Calculated properties

the reaction SiF2I* → SiF2* + I* on Ni-terminated δ-Ni2Si(100) (axes b < a < c) was studied in harmonic transition-state theory on rev-vdW-DF2 (remark: this method missed its lab check on barriers), where its log₁₀(k_−1/s⁻¹), reverse step, per site with θ = 1 for each reacting adsorbate, T = 300 °C equals 9.3.
The reaction MoH(C5H5)2* + H2 → MoH2(C5H5)* + CpH on amorphous SiO2 with 4.1 OH per nm², carrying the product of O-H* + MoCp2H2 → O-MoH(C5H5)2* + H2 (slab cell with a surface area of 1.45 nm²) was studied in HSE06-D3(BJ)//r²SCAN+rVV10 (remark: not checked against measurements; from a constrained structure, not a true saddle; one patch of a glass that a learned potential made; the precursor's own reaction is doubtful; the slab has a lower form), where its barrier height measured from the adsorbed state equals 1.95 eV and its transition-state energy relative to the separated reactants equals 1.79 eV.
Within ωB97X-D3(BJ), the gas-phase ligand-exchange reaction IrF6 + BH3 → IrHF5 + BH2F is found to have an internuclear separation of the reacting Ir–F bond in the first reactant of 1.83 angstrom, a Mayer bond order (MBO) of the reactive Ir–F bond in the first reactant of 0.96, an atomic charge of Ir in the first reactant from Hirshfeld population analysis of 0.87 e, a R_B–H (reacting bond in reactant 2) of 1.20 angstrom, a Mayer bond order of the reacting B-H bond in the second reactant of 0.98 and a q_Hirshfeld(B) in reactant 2 of 0.18 e.
The reaction H* + Br* → HBr(g) (recombinative desorption) at the two atoms of one dimer (Si-H and Ge-Br) on H-terminated Si(001)-(2×1) except at the reaction site (lateral cell area of 2.36 nm²) was studied in RPBE//r²SCAN+rVV10 (remark: not checked against measurements), where its reaction energy to the separated products equals 2.06 eV, its surface reaction energy excluding product desorption equals 2.24 eV and its desorption energy of the gas-phase product equals -0.18 eV.
the gas-phase dissociative ionization e⁻ + La(SiH3)Cl2 → La(SiH3)Cl + Cl⁺ + 2 e⁻ was studied in CCSD(T)//ωB97X-D3(BJ) (remark: not checked against measurements), where its thermodynamic threshold energy at 0 K equals 18.19 eV.
Within transition-state theory on optB88-vdW//r²SCAN+rVV10, the reaction RuO4 → RuO3* + O* at a full inhibitor layer of acetic acid (bound by AcOH → C2H3O2* + ½ H2; 7.6 per nm²), less one molecule per cell, on bare Ru(0001) (1.57 nm² cell, gas at 10 Pa) (remark: not checked against measurements; with estimated vibrations) is found to have a log10(k_rev/s⁻¹) at 250 °C of 9.5.
A Li-on-Zr substitution (Li_Zr) in NZr [Fm-3m] (chemical potentials bounded by the elemental phases or spontaneous vacancy formation, competing compounds not considered) was studied in optB86b-vdW on r²SCAN geometries (remark: not checked against measurements), where its Li impurity formation energy in the Zr-rich limit, referenced to bulk Li equals 1.00 eV and its Li impurity formation energy in the N-rich limit, referenced to bulk Li equals -1.82 eV.
Within optB88-vdW//rev-vdW-DF2, Co(0001) slab with a CHC adsorbate layer (lateral cell area: 0.85 nm²) (remark: not checked against measurements) is found to have an average formation energy per adsorbate at a coverage of 1.2 nm⁻², relative to gas-phase CH4 and H2 of 2.45 eV, an average formation energy per adsorbate at a coverage of 2.4 nm⁻², relative to gas-phase CH4 and H2 of 2.47 eV, an average formation energy per adsorbate at a coverage of 3.5 nm⁻², relative to gas-phase CH4 and H2 of 2.50 eV, an average formation energy per adsorbate at a coverage of 4.7 nm⁻², relative to gas-phase CH4 and H2 of 2.56 eV, an average formation energy per adsorbate at a coverage of 5.9 nm⁻², relative to gas-phase CH4 and H2 of 2.80 eV and an average formation energy per adsorbate at a coverage of 7.1 nm⁻², relative to gas-phase CH4 and H2 of 2.93 eV.
Within r²SCAN+rVV10//rev-vdW-DF2, B2 AlRh is found to have a ΔHf(298 K), harmonic approximation of -1.152 eV/atom.
the aqueous cleavage of the Si-N bond of Si(NH2)3-NH2 (a cluster model of silicon nitride) by HO2⁻ (keeping its O-O bond) (3 further explicit waters, etchant at 1 mol/L, associative path) was studied in ωB97M-V/SMD//B3LYP-D4 (remark: this method missed its lab check), where its relative Gibbs energy of the pre-reactive complex (25 °C, separated reactants as zero) equals 18.3 kJ/mol, its ΔG_TS1 relative to the sum of the isolated reactants (Si–O bond making, T = 25 °C) equals 49.6 kJ/mol, its ΔG of the first intermediate (adduct) vs. separated reactants at 25 °C equals 37.5 kJ/mol, its relative Gibbs energy of the adduct INT2 (25 °C, separated reactants as zero) equals 10.7 kJ/mol, its G_rel of the 3rd intermediate (adduct, T = 25 °C, zero at isolated reactants) equals 14.4 kJ/mol and its Gibbs free energy change from the isolated reactants to transition state 3 (silicon–nitrogen bond scission) at 25 °C equals 17.0 kJ/mol.
Within scalar-relativistic r²SCAN, the Mg + Au system (two neutral atoms in free space) (lowest state identified, negative values mean the gold end is negative) is found to have a μ at 0.25 Å separation of -3.01 D, a μ at 0.3 Å separation of -4.25 D, a μ at 0.35 Å separation of -2.41 D, a μ at 0.4 Å separation of 0.81 D, a μ at 0.45 Å separation of -0.69 D and a μ at 0.5 Å separation of 0.38 D.
a stack of MoSe2, WSe2 and WSe2 (bottom to top) in AbA BaB CbC stacking (stacking written from the bottom layer up, anion sites capitalized, lattice mismatch fully accommodated by strain) was studied in optB86b-vdW (remark: not checked against measurements), where its Δz between the facing atomic planes of layers 1 and 2 (bottom layer = 1) equals 3.179 angstrom and its Δz between the facing atomic planes of layers 2 and 3 (bottom layer = 1) equals 3.198 angstrom.